Q: What does r²SCAN+rVV10 give for CsPaH2Cl8 (P-1)?
A: The elastic constant (C11) is 19.8 GPa, the elastic constant (C12) is 5.8 GPa, the elastic constant (C13) is 8.4 GPa, the elastic constant (C22) is 21.4 GPa, the elastic constant (C23) is 4.9 GPa and the elastic constant (C33) is 25.6 GPa.

Q: What does r2SCAN meta-GGA give for Gd3AlO6 (Cmc21)?
A: The elastic constant (C11) is 249 GPa, the elastic constant (C12) is 82.3 GPa, the elastic constant (C13) is 96.6 GPa, the elastic constant (C22) is 237 GPa, the elastic constant (C23) is 97.4 GPa and the elastic constant (C33) is 292 GPa.